formula; space group; system; theory; remark; result
TiWS3Se; P3m1; -; HSE06+D3(BJ); -; volume 17.9 Å³ per atom
MgZr2Sn; I4/mmm; -; DFT (PBEsol); -; calculated band gap 0.00 eV
LiCuS; P6_3/mmc; -; DFT (PBEsol); -; volume 14.3 Å³ per atom
Ta2Se5; Cmmm; -; r²SCAN+D3(BJ)-ATM; -; volume 28.0 Å³ per atom
Rb3La3S3Te2Se; Cm; -; r2SCAN meta-GGA; without LO-TO splitting; highest zone-center phonon frequency 212 cm⁻¹
In2AlP2Bi; P-3m1; -; DFT (PBEsol); -; bulk modulus 69 GPa
ScPtPd2; P4/mmm; at p = 5 GPa; r2SCAN meta-GGA; -; "density of states within about 0.2 eV of the Fermi level 0.662 states/eV per atom; mean Fermi velocity 3.975 10⁵ m/s"
Mg4Au3Ga; P4/mmm; -; DFT (PBEsol); without LO-TO splitting; highest zone-center phonon frequency 270 cm⁻¹
Si5Ge3Sn2; R3m; -; DFT (PBEsol); -; elastic Debye temperature 357.6 K
AsNS2F6; C2/m; at p = 1.5 GPa; optB88-vdW; -; lowest optical phonon at the zone centre (negative if imaginary) 78.72 cm⁻¹
MgLaScZrO; Pmmm; -; DFT (PBEsol); -; volume 20.1 Å³ per atom
ordered Ga1.5Al1.5P2Bi; Pmm2; -; r2SCAN meta-GGA; -; volume 23.7 Å³ per atom
Cs2CaMgF6; Fm-3m; -; DFT (PBEsol); -; "lowest optical phonon at the zone centre (negative if imaginary) 82.60 cm⁻¹; mean electronic relative permittivity 2.474; long-wavelength refractive index (mean over directions) 1.573; birefringence (extraordinary less ordinary index) 0.000"
WReS3Te; P3m1; -; rVV10; -; "elastic constant C33 56.40 GPa; elastic constant C44 11.06 GPa; Poisson's ratio (Hill average) 0.257"
MgSnSe2; P-3m1; -; r2SCAN meta-GGA; -; lowest optical phonon at the zone centre (negative if imaginary) 48.56 cm⁻¹
AgZn2AlS4; I-42m; -; DSH; -; calculated smallest direct gap 3.729 eV